Formula  Space group  Method  K0 [GPa]
Rh6SbTe15  R3  r²SCAN  68
Cu2 Ge1 Mn1 O4  C222  r²SCAN+U  75
BiSbO2Se  I4mm  r²SCAN+rVV10  66
Co3 Mn1  P63/mmc  PBEsol  224
Al8 Cu23 Mg1  Fm-3m  r²SCAN  144
Mo2 Ni1 O4  Cc  r²SCAN+U  150
Br2 Cd1 Cl3  P1  r²SCAN+rVV10  16
CrNb15O13  P4/mmm  r²SCAN  234
MoCrB2  I41md  r²SCAN  264
In1 Sb1 Sn2  Pmmn  r²SCAN+rVV10  43
Be3As2  I-42d  r²SCAN+rVV10  83
Si2 Tc1 W6  I4/mmm  r²SCAN  294
Cu1 In1 La2  Fm-3m  PBEsol  53
Mn3 N1  P6322  r²SCAN  92
Cu2 O5 Se1  C2/c  r²SCAN+U  105
Al8 Fe3 Mn1  P42/mnm  r²SCAN  122